DFT results

clean Al(111), Si atom (in Cl2HSi; bonded to H and 2 Cl, and to Al of the surface) of reacted SiHCl3 (split into Cl2HSi (on Al) and Cl (on Al)), coverage 0.91 × 10¹⁴ cm⁻² / r2SCAN ΔSCF on r2SCAN+rVV10 geometries (remark: its lab check passed, but had no case like this; other products may be lower) / Si 2p3/2 core-level binding energy (CLBE, Fermi-level reference, aligned to one measured peak): 101.06 eV
cleavage of the W–O bond by H3PO4 in water for the WO2(OH)-OWO2OH cluster model of WO3, microsolvated by 3 extra waters, 1 mol/L etchant, metal binds the entering ligand first / ωB97M-V/C-PCM//B3LYP-D4 (remark: this method missed its lab check; the metal has fewer neighbors than in many solids, so may react far more easily than its film; the metal may hold too few waters; ωB97M-V's barriers on metals are below measured ones; forms with a further bridge, which can be much lower, were left out) / decadic logarithm of the Eyring–Polanyi rate per bond in s⁻¹ at 25 °C with etchant at 1 mol dm⁻³: 0.2
a Ge dangling bond (backed by three Ge) near the interface of GeO2 on Ge(001), 1.5 Å into the Ge from interface 2, total charge 0, reaction: Ge• + H2O → Ge-OH + H / HISS (remark: one path at one site in one model; more than one step, with one saddle converged; not checked against measurements) / energy barrier from the initial state to the transition state: 1.67 eV
cubic GaP, Mg on the Ga site neighboring O on the P site (MgGa–OP), charge -1, spin 1/2, about Cs symmetry, nucleus: P with 4 Ga at 2.35 to 2.37 Å, 2.36 Å from the atom with the most spin, mean of 2 alike / PBEsol on HSE06 geometries / ∫(ρ↑ − ρ↓) dV over the atom's Voronoi cell: 0.061 electrons
hexagonal 2H-MoSe2 (P63/mmc) with Se sites 2.08% occupied by C (6.7×10²⁰ dopants/cm³), layered bulk crystal, periodic neutral dopants, pristine r2SCAN+rVV10 cell, no SOC / LAK on r2SCAN+rVV10 geometries (remark: not checked against measurements; other states lie between the host-like edges) / theoretical doped-minus-undoped band gap difference using the host-like band edges: 0.131 eV
clean Co(0001), C atom (bonded to H, C and N; one of 2 alike) of intact adsorbed 1,3-dimethylimidazol-2-ylidene, coverage 1.19 × 10¹⁴ cm⁻² / RPBE ΔSCF on r2SCAN+rVV10 geometries (remark: its lab check passed, but had no case like this; the hole is probably overscreened in this small cell; a charge-transfer final state, so the main line may lie higher) / C 1s core-level binding energy (CLBE, Fermi-level reference, aligned to one measured peak): 285.85 eV
α-quartz SiO2 (space group P3221), As on Si's site next to Zr on Si's site, net spin 1 μB at charge 0 and 0 μB at charge -1 / HSE (remark: one charge is never the lowest (negative U); such barriers missed their lab check, and real ones can be far lower) / ΔEb for electron capture, q = 0 (classical, from potential energy curves along the configuration coordinate): 0.58 eV / electron capture barrier from Marcus theory (initial charge state 0): 0.63 eV / Marcus activation energy for hole capture by the defect in charge state -1: 0.41 eV
SiH3CH3 adsorbed on Si-terminated NbSi2(10-12) precovered with 16.9 Nb per nm², 1.53 nm² cell / rev-vdW-DF2 (remark: an adsorbed state may be short-lived; it may split as it lands; the layer has a lower arrangement that the search missed; the layer is metastable) / Bader charge on the adsorbate (net): -0.89 e / change in surface work function after adsorption: -0.09 eV / upper end of the adsorbate's harmonic vibrational spectrum: 3032 cm⁻¹
a-InGaZnO (In:Ga:Zn = 3:2:1), O atom (bonded to 2 In, 1 Ga and 1 Zn; 2.48 Å from the defect) at an O vacancy with one H 2.3 Å away (charge -1; as H on metal; the missing O was bonded to 2 In and 2 Ga; the metals nearest to the vacant site are In at 1.8 Å, Ga at 2.2 Å, In at 2.4 Å, Ga at 2.4 Å and In at 2.8 Å) / r²SCAN (remark: such values missed their lab check; a learned potential made the glass; metals trap two of the electrons, and in HSE06 such forms are almost never as stable as charge +1) / ¹⁷O quadrupolar coupling constant C_Q: -3.17 MHz / quadrupolar asymmetry parameter ηQ: 0.17
Mg3CdTe4 (space group P-43m), Ag on the Cd site (AgCd), ordered alloy / HSE / emission FWHM at room temperature for electron capture in charge state 0: 0.27 eV
3C-SiC (space group F-43m), B on C's site next to a vacancy of C, 3C polytype, charge 0, spin 1/2, about Cs symmetry, nucleus: C with 4 Si at 1.86 to 1.89 Å, 3.56 Å from the atom with the most spin, mean of 2 alike / r2SCAN on HSE06 geometries (remark: in a test radical the isotropic part was over 25% off the all-electron value) / A_iso(¹³C): 19.2 MHz / ¹³C anisotropic hyperfine parameter b (A∥ = a + 2b): 3.22 MHz
grain-boundary diffusion of W in the fcc Rh Σ5 (001) twist boundary / RPBE (remark: the same calculation in r2SCAN missed its lab check) / E_seg relative to the most stable bulk Rh site (negative = bound): -0.15 eV
amorphous phase of SnO2, reaction Sn-O + NH3 → Sn-NH2 + H-O of one molecule with one Sn-O bond, for one 2.01 Å Sn–O bond chosen for its low-energy transition state, attacked Sn coordinated by 6 O, leaving O by 3 Sn, Sn–O–Sn angles 132° and 138° to that bond / PBE0-D3(BJ) on r2SCAN+rVV10 geometries (remark: the same calculation in r2SCAN+rVV10 missed its lab check on reaction energies; a learned potential made the glass; other bonds change too; the search is unsure in glasses with a metal; the attacked bond doesn't fully break) / product-state energy with the free molecule plus empty glass as the zero of energy (negative = more stable): -0.49 eV
Ru(EtCp)2 adsorbed on bare anatase TiO2(101), coverage 0.52 × 10¹⁴ cm⁻², molecular state / r2SCAN+rVV10 (remark: the gap nearly closes, so it's sensitive to the cell and method) / Bader charge on the adsorbate (net, positive for electron loss): 0.05 e / vacuum energy level shift on adsorption: -0.28 eV
additional H atom in a-Cu60Zr40, in one cell, at the highest saddle of the easiest endless path, with nearby atoms Cu 1.62, Zr 1.97, Zr 1.98, Zr 2.46 Å away / r²SCAN (remark: a learned potential made the glass) / Bader effective charge of H: -0.61 e / estimated partial volume per H atom: 2.9 Å^3 / greatest distance moved by a host atom (one of the copper atoms): 0.69 angstrom
amorphous In-Ga oxide (In:Ga = 3:1), O atom (bonded to 3 In and 1 Ga; 3.73 Å from the defect) at an O vacancy with one H 3.2 Å away (charge -1; as H on metal; the missing O was bonded to 4 In; the metals nearest to the vacant site are In at 1.8 Å, In at 1.8 Å, In at 2.4 Å, In at 3.8 Å and In at 3.8 Å) / LAK on r2SCAN geometries (remark: such values missed their lab check; a learned potential made the glass; metals trap two of the electrons, and in HSE06 such forms are almost never as stable as charge +1) / ¹⁷O quadrupolar coupling constant C_Q: 3.56 MHz
the aqueous cleavage of the Si-O bond of SiF3-OSi(OH)3 (a cluster model of SiO2) by water, no further explicit waters, etchant at 1 mol/L, associative path / LC-ωPBE-D3(BJ)/SMD//B3LYP-D4 (remark: this method missed its lab check) / Gibbs free energy of the reactant complex relative to the separated reactants at 25 °C: 7.2 kJ mol⁻¹ / G_rel of the 1st TS (forming Si–O bond, 25 °C, zero at separated reactants): 26.1 kJ mol⁻¹ / free energy of intermediate 1 (adduct) at 25 °C with respect to the separated reactants: 20.0 kJ mol⁻¹ / G(TS2) − G(separated reactants) for H transfer at 25 °C: 112.6 kJ mol⁻¹ / Gibbs free energy of the second intermediate (adduct) relative to the separated reactants at 25 °C: 40.6 kJ mol⁻¹ / Gibbs free energy of TS3 (Si-O bond cleavage) relative to the separated reactants at 25 °C: 43.6 kJ mol⁻¹
PtAl2 (space group Fm-3m), P_{i} diffusion, P_Pt at rest (Pt ejected), p(PH3) = p(H2) = 1 bar, infinite dilution, compound formation suppressed / r2SCAN + harmonic transition-state theory (remark: not checked against measurements; the lowest interstitial has a host atom off its site, which may take a high barrier to reach; in the undisturbed crystal it would dissolve less, bind to vacancies much more strongly and perhaps move faster; reaching this path from the most stable site may cost more; beyond the dilute limit, so only a formal value) / log10 P (permeability in atoms/m/s, T = 100 °C): -6.5 / log10 P (permeability in atoms/m/s, T = 400 °C): 7.0 / log10 P (permeability in atoms/m/s, T = 800 °C): 13.4
Rh interstitial in a-MgAl2O4, defect charge 0, energetically preferred site of each cell, arithmetic mean over cells / r²SCAN (remark: not checked against measurements; a learned potential made the glass) / solution energy relative to bulk Rh: 3.39 eV / solution energy with a gas-phase Rh atom as reference: -2.02 eV
otherwise H-covered Si(001)-(2×1) with SB steps (rebonded), reaction CH3* + H* → CH4(g) (recombinative desorption) at the two atoms of the upper terrace's last dimer (Si-CH3 and Si-H), 4.73 nm² supercell / r2SCAN+rVV10 (remark: this method missed its lab check on barriers; a bare dimer is flat rather than buckled in some state) / forward activation energy: 2.85 eV / reverse barrier height with respect to the products in their adsorbed state: 1.13 eV
monoclinic As2Se3 (space group P2_1/c), Nb on the As site (NbAs), 4e Wyckoff site, 3 Se neighbours, mean distance 2.43 Å / HSE (remark: less sure for a partly filled d or f shell; a charge may not be stable) / charge-state transition level (-1/0) referenced to the VBM: 1.43 eV / charge-state transition level (-1/0) under the CBM: 0.61 eV / charge-state transition level (-2/-1) referenced to the VBM: 1.50 eV / charge-state transition level (-2/-1) under the CBM: 0.53 eV
AuAl2 (space group Fm-3m), vacancy-mediated Ga diffusion, on the Al sublattice, in a pair with one Al vacancy / optB86b-vdW on r2SCAN geometries (remark: the same calculation in r2SCAN missed its lab check) / activation energy of diffusion at a fixed vacancy concentration: 0.83 eV
zinc-blende GeSi, interstitial N (N_{i}), ordered cell, defect charge -1 / PBEsol (partly with r2SCAN force constants) + T-matrix (remark: not checked against measurements; from a small supercell, whose images affect the defect strongly; the real, disordered material conducts heat much less well) / lowest resonance frequency in phonon scattering from the phase shifts, including broad resonances: 1.9 THz
perovskite BaTiO3 with 2 In substituting for Ti and 1 O vacancy per 8 formula units, zero-stress geometry in P1, lowest-energy atomic arrangement found, axes chosen so that apc ≤ bpc ≤ cpc / r2SCAN+rVV10 (remark: this method missed its lab check) / a-axis soft-mode frequency: 252 cm⁻¹ / polar soft-mode frequency ωSM along b: 252 cm⁻¹ / frequency of the soft mode polarized along c: 224 cm⁻¹ / relative contribution of the soft mode to the lattice dielectric constant along a: 0.18 / soft-mode dielectric strength normalised to the sum over all polar phonons (E ∥ b): 0.20 / fractional soft-mode contribution to ε_ion along c: 0.29